DFT results

Crystal & Symmetry & Case & Theory & Remark & Result \\
\hline
SrMg4Ga2 & Cmmm & (100) surface, 6.8 Å film & DFT-r2SCAN & - & calculated E_gap 0.00 eV \\
AgO3Te & C2/m, #12 & - & r2SCAN+D3(BJ) & - & average distance from Te to its 3 nearest neighbors 1.897 Å \\
Al2As5B2In & Cm, #8 & Pb substitutional on Al (PbAl) (site 2 of 2), on 1 of 6 sublattice sites & DFT (LDA) & doubtful: it includes the strain energy of another functional's geometry & ΔE_sub 2.45 eV \\
MgRhPdZn & F-43m & (110) surface, 4.3 Å film & DFT-HSE06 & - & density of states within about 0.2 eV of the Fermi energy 0.250 states/eV per atom \\
Al3Pt2 & P-3m1, #164 & Zn substitutional on Pt (ZnPt), 3.57% Zn doping & HSE12s & - & density of states within about 0.4 eV of the Fermi energy 0.146 states/eV per atom \\
Ag3InMg4 & P4/mmm, #123 & Ga substitutional on In (GaIn), on 1 of 4 sublattice sites & DFT-r2SCAN & - & density of states within about 0.4 eV of the Fermi energy 0.257 states/eV per atom \\
Cr2MoN4V(11-20) surface & P-6m2, #187 & 6.9 Å slab & DFT-r2SCAN & doubtful: differences from other cells or methods may come from unequal k-meshes, smearings or other settings & largest atomic spin magnetic moment 2.696 Bohr magnetons \\
CClO2Pb(110) surface & C2/m, #12 & 16.6 Å slab & DFT-r2SCAN & - & ionization potential 6.71 eV \\
Al2C2Nb3Zr(11-20) surface & P3m1, #156 & 6.3 Å slab & DFT-HSE06 & - & density of states within about 0.2 eV of the Fermi energy 0.440 states/eV per atom \\
Cu2O3 & Cmmm & - & DFT-r2SCAN & - & cell parameter a 7.306 Å; b-axis lattice constant 9.436 Å; lattice parameter c 2.866 Å \\
Ag3In2La & P6_3/mmc, #194 & - & r2SCAN+rVV10 & doubtful & density of states within about 0.4 eV of the Fermi energy 0.326 states/eV per atom \\
Y2Cu2P3 & P-1 & neutral P vacancy (4-fold site), 28-atom cell & DFT-r2SCAN & - & density of states within about 0.4 eV of the Fermi energy 0.182 states/eV per atom \\
BaScAuTe3 & Cmcm & S substituting for Te (3-fold site), 1 in 18 & DSH & - & calculated largest spacing between adjacent energy levels near the Fermi level 1.325 eV; calculated E_gap (HOMO-LUMO) 1.325 eV \\
HoCoIn5 & P4/mmm & - & PBEsol+DMFT & - & maximum PM-phase persistent d-shell moment 0.115 Bohr magnetons; largest instantaneous d-shell magnetic moment 1.371 Bohr magnetons \\
CaPt3P & Pm & neutral P vacancy, 30-atom cell, from the pure elements & PET-MAD-S 1.6 (machine-learned potential) & - & defect formation enthalpy ΔHf 2.86 eV \\
Fe2MnNi3(100) surface & P4/nmm, #129 & 3.5 Å slab & PET-OMat-S (machine-learned potential) & - & surface formation energy 2.23 J/m2 \\
AlFe6Ga & Amm2, #38 & - & DFT-r2SCAN & - & calculated E_gap 0.00 eV \\
PtTa(001) surface & Pmma, #51 & 14.9 Å slab & DFT-r2SCAN & - & mean NN distance 2.759 Å; extent of the slab's atomic coordinates along the surface normal 12.92 Å; closest atom–atom distance 2.721 Å \\
I2S2Ti & C2/m, #12 & sheet, thickness of 2 layers & rVV10 & - & cleavage energy Ecl 0.29 J/m2 \\
AuSbSe3Sr & P2_1/m, #11 & Na substitutional on Sr (NaSr), on 1 of 4 sublattice sites & DFT-PBEsol & - & density of states within about 0.4 eV of the Fermi energy 0.179 states/eV per atom \\
Mg2STe & Cm, #8 & - & PET-OMAD-S (machine-learned potential) & - & incompressibility 42 GPa \\
Al2As5In4P & P3m1, #156 & neutral missing As atom (VAs) (site 2 of 5), relative to the pure elements, supercell of 36 atoms & DFT-PBEsol & doubtful & defect formation enthalpy ΔHf 3.31 eV \\
Al3AuRu2(110) surface & P4/mmm, #123 & 4.3 Å slab & DFT-HSE06 & - & density of states within about 0.2 eV of the Fermi energy 0.447 states/eV per atom \\
GaSe2Tl(100) surface & I4/mcm, #140 & 11.9 Å slab & WC & doubtful: it includes the strain energy of another functional's geometry & surface formation energy 0.23 J/m2 \\